Computed values

With r2SCAN meta-GGA, we obtain for a Ti_Mo center (site 1 of 2) in beta-MgMoO4 (No. 12) (1/4 substitution) a net spin moment of the cell of 2 μB and a largest spin moment on one atom of 0.668 μB.